Calculations on Mg2Cd2HgSe5 (P3m1) (+1.5% biaxial strain in the (11-20) plane) with DFT (PBE) yield an elastic strain energy of 2.484 meV atom⁻¹ and a direction-averaged in-plane stress σip (positive for tension) of 0.987 GPa. Calculations on Al4Mo6Nb5Ta (C2, monoclinic) (biaxially strained by +2.4% in the (001) plane) with r2SCAN meta-GGA yield an elastic strain energy of 22.11 meV atom⁻¹ and a direction-averaged in-plane stress σip (positive for tension) of 8.917 GPa. With DFT (PBE), we obtain for wurtzite BN ((0001) biaxial strain, ε∥ = -2.25%, ε⊥ = 0) an elastic strain energy of 22.29 meV atom⁻¹ and a direction-averaged in-plane stress σip (positive for tension) of -26.46 GPa. With PET-OMAD-S (machine-learned potential), we obtain for Ba3Al2Si2 (Immm) (+1% biaxial strain in the (010) plane) an elastic strain energy of 1.341 meV atom⁻¹ and a direction-averaged in-plane stress σip (positive for tension) of 0.722 GPa. Calculations on NaMgAs (P4/nmm) (-2.25% biaxial strain in the (001) plane, other dimensions held) with optB86b-vdW yield an elastic strain energy of 7.374 meV atom⁻¹ and a direction-averaged in-plane stress σip (positive for tension) of -2.208 GPa. Calculations on Se4SnZr (C2/m, monoclinic) (uniaxial [001] strain of +1%) with DFT-LDA yield an elastic strain energy of 0.578 meV atom⁻¹ and a uniaxial stress σ (positive in tension) of 0.658 GPa. With PET-OMat-S (machine-learned potential), we obtain for LaYAl2O6 (I-42m) (+1.6% uniaxial strain along [100]) an elastic strain energy of 2.325 meV atom⁻¹ and a uniaxial stress σ (positive in tension) of 4.243 GPa. With rigid-ion Morse (force field), we obtain for O4SiSn (Cmmm, orthorhombic) (uniaxial [100] strain of -1.6%) an elastic strain energy of 2.648 meV atom⁻¹ and a uniaxial stress σ (positive in tension) of -5.298 GPa. With DFT (PBEsol), we obtain for α-Mg3Sb2 (biaxially strained by -1% in the (11-20) plane) an elastic strain energy of 1.233 meV atom⁻¹ and a direction-averaged in-plane stress σip (positive for tension) of -0.747 GPa. Calculations on Sn3Ge (C2/c) (-3.6% biaxial strain in the (001) plane, other dimensions held) with MACE-MPA-0 (machine-learned potential) yield an elastic strain energy of 25.76 meV atom⁻¹ and a direction-averaged in-plane stress σip (positive for tension) of -4.848 GPa. With DFT (PBE), we obtain for Pb2SeTe (Pm, monoclinic) (biaxially strained by -3% in the (010) plane) (remark: doubtful) an elastic strain energy of 14.49 meV atom⁻¹. Calculations on GeSiO4 (Cmmm) (-1% uniaxial strain along [100]) with PET-OMat-S+D3(BJ) (machine-learned potential) yield an elastic strain energy of 1.297 meV atom⁻¹ and a uniaxial stress σ (positive in tension) of -4.850 GPa. With PET-OMat-S (machine-learned potential), we obtain for B5NP4 (Cm, monoclinic) (-3% [010] uniaxial strain, lateral dimensions fixed) an elastic strain energy of 11.73 meV atom⁻¹ and a uniaxial stress σ (positive in tension) of -12.33 GPa. With Tersoff (force field), we obtain for GeSi2 (C2/m, monoclinic) (uniaxial [100] strain of +1.2%) an elastic strain energy of 1.483 meV atom⁻¹ and a uniaxial stress σ (positive in tension) of 1.908 GPa. With MACE-MPA-0 (machine-learned potential), we obtain for C3GePb3Sn (Pm, monoclinic) (biaxially strained by -2% in the (100) plane) an elastic strain energy of 7.797 meV atom⁻¹ and a direction-averaged in-plane stress σip (positive for tension) of -3.004 GPa. Calculations on rhombohedral LiNbO3 (R3c, rhombohedral) ((10-10) biaxial strain, ε∥ = -1.5%, ε⊥ = 0) with DFT-LDA yield an elastic strain energy of 4.777 meV atom⁻¹ and a direction-averaged in-plane stress σip (positive for tension) of -5.149 GPa. Calculations on Fe4MnV (P-6m2, hexagonal) (biaxially strained by +1.5% in the (0001) plane) with MACE-MPA-0 (machine-learned potential) yield an elastic strain energy of 4.521 meV atom⁻¹ and a direction-averaged in-plane stress σip (positive for tension) of 3.918 GPa. With revPBE+D3(BJ), we obtain for Bi2SeTe (P3m1, trigonal) (biaxially strained by +0.75% in the (0001) plane) an elastic strain energy of 0.755 meV atom⁻¹ and a direction-averaged in-plane stress σip (positive for tension) of 0.530 GPa. Calculations on Al2AsP (R3m, rhombohedral) ((11-20) biaxial strain, ε∥ = +2.25%, ε⊥ = 0) with GFN1-xTB (tight binding) yield an elastic strain energy of 10.35 meV atom⁻¹ and a direction-averaged in-plane stress σip (positive for tension) of 3.233 GPa. With PET-OMat-S (machine-learned potential), we obtain for LaLi3Mn2 (P6/mmm, hexagonal) (uniaxial [1-100] strain of -2.4%) an elastic strain energy of 1.108 meV atom⁻¹ and a uniaxial stress σ (positive in tension) of -0.812 GPa. Calculations on GaIn3S2Se2 (R3m, rhombohedral) ((0001) biaxial strain, ε∥ = +3%, ε⊥ = 0) with PBE+D3(BJ) yield an elastic strain energy of 12.78 meV atom⁻¹ and a direction-averaged in-plane stress σip (positive for tension) of 2.489 GPa. Calculations on Ge4PbSiTa2 (P-42m, tetragonal) ((001) biaxial strain, ε∥ = +2%, ε⊥ = 0) with PET-MAD-S 1.6 (machine-learned potential) yield an elastic strain energy of 7.591 meV atom⁻¹ and a direction-averaged in-plane stress σip (positive for tension) of 2.247 GPa. With DFT (PBE), we obtain for Ga2AlSb3 (P3m1) (-0.8% biaxial strain in the (0001) plane) an elastic strain energy of 1.472 meV atom⁻¹ and a direction-averaged in-plane stress σip (positive for tension) of -0.935 GPa. With DFT (PBEsol), we obtain for HfTiO4 (P21) (+1.6% biaxial strain in the (001) plane, other dimensions held) an elastic strain energy of 7.827 meV atom⁻¹ and a direction-averaged in-plane stress σip (positive for tension) of 7.559 GPa. With MACE-MPA-0 (machine-learned potential), we obtain for BaCaTi2O6 (Pmm2) (+4.5% uniaxial strain along [010], other dimensions held) (remark: doubtful: it relaxed to a cell whose proportions differ from the given one's by over 8%) an elastic strain energy of 17.19 meV atom⁻¹ and a uniaxial stress σ (positive in tension) of 8.703 GPa. With DFT (PBEsol), we obtain for alpha-CdIn2Se4 (shear strain of +2.25% between the [110] and [001] directions) an elastic strain energy of 0.966 meV atom⁻¹ and a shearing stress of 0.488 GPa. Calculations on AgMo4 (Fmmm, orthorhombic) (+3% [010] uniaxial strain, lateral dimensions fixed) with EAM (force field) yield an elastic strain energy of 14.08 meV atom⁻¹ and a uniaxial stress σ (positive in tension) of 9.110 GPa. Calculations on GeSb2Te4 (R-3m, rhombohedral) (uniaxial [1-100] strain of +1%) with SevenNet-l3i5 (machine-learned potential) yield an elastic strain energy of 0.036 meV atom⁻¹ and a uniaxial stress σ (positive in tension) of 0.084 GPa. Calculations on Fe3PtNi4 (R-3m) (+0.75% biaxial strain in the (0001) plane) with EAM (force field) yield an elastic strain energy of 1.339 meV atom⁻¹ and a direction-averaged in-plane stress σip (positive for tension) of 2.491 GPa. With Stillinger-Weber (force field), we obtain for CdSeTeZn (P3m1, trigonal) (biaxially strained by +2.25% in the (11-20) plane) an elastic strain energy of 8.601 meV atom⁻¹ and a direction-averaged in-plane stress σip (positive for tension) of 2.157 GPa. With DFT (PBEsol), we obtain for Hf2O8TiZr (C222, orthorhombic) (biaxially strained by +1.5% in the (001) plane) an elastic strain energy of 3.214 meV atom⁻¹ and a direction-averaged in-plane stress σip (positive for tension) of 2.768 GPa. With GFN1-xTB (tight binding), we obtain for Al3As2Ga2P3 (Cm, monoclinic) (biaxially strained by -3% in the (100) plane) an elastic strain energy of 16.86 meV atom⁻¹ and a direction-averaged in-plane stress σip (positive for tension) of -4.213 GPa.